| compound | symmetry | case | functional | remark | result |
|---|---|---|---|---|---|
| Au1 Mn1 Pd2 | P4/mmm | H(i)^×, 32-atom supercell, elemental reference states | r2SCAN | - | defect formation energy 0.2 eV |
| CdZnSiGeAs4 | I-4 | - | PBEsol | - | volume 23 Å³/atom |
| Mo3 Ta4 | I4/mmm | Zr(Ta) (14-fold site), on 1 of 20 sublattice sites | r2SCAN | - | density of states N(E) averaged over approximately EF ± 0.4 eV 0.903 states/eV per atom |
| Rh2 Sn4 Zn1 | R-3m | Ag(Zn), on 1 of 4 sublattice sites | HSEsol | - | density of states N(E) averaged over approximately EF ± 0.4 eV 0.313 states/eV per atom |
| Si5Ge3N16 | P-1 | - | HSE06 | - | density ρ 5.284 g/cm3; mean nearest-neighbor separation 1.606 Å; unit-cell parameter a 6.367 Å; cell length b 6.371 Å; lattice constant c 6.371 Å; Si–neighbour distance averaged over the 6 closest atoms 1.902 Å |
| BaBe2N2 | I4/mcm | neutral Be interstitial, 30-atom cell | HSE06 | - | computed widest band gap in the vicinity of the Fermi level 0.484 eV; computed E_LUMO − E_HOMO 0.000 eV |
| Fe2 Ir5 Ni2 | C2/m | (100) face, film thickness 10.5 Å | r2SCAN | not the ground state | density of states N(E) averaged over approximately EF ± 0.2 eV 0.975 states/eV per atom; electron spin polarization in an energy window around EF -9.54 %; largest atomic spin magnetic moment 3.351 μB |
| Cs2 Pd1 Te2 | Immm | (010) face, film thickness 16.4 Å | LDA | doubtful: it includes the strain energy of another functional's geometry | specific surface energy 0.4 J/m2 |
| Bi1 Hf1 Ti1 | Pnma | V(Bi)^×, periodic cell with 24 atoms | HISS | - | density of states N(E) averaged over approximately EF ± 0.4 eV 0.496 states/eV per atom |
| Ag5 Al1 Cu6 | Cm | Ag(Cu)^× (site 1 of 6), 36-atom supercell, elemental reference states | PET-OMat-S (machine-learned potential) | - | defect formation energy 0.3 eV |
| O1 Zn1 | R3m | (11-20) face, film thickness 4.8 Å | LDA | doubtful: it includes the strain energy of another functional's geometry | specific surface energy 1.5 J/m2 |
| Hf2 N1 | Pnnm | (001) face, film thickness 8.0 Å | LDA+SOC | doubtful: it includes the strain energy of another functional's geometry | specific surface energy 2.7 J/m2 |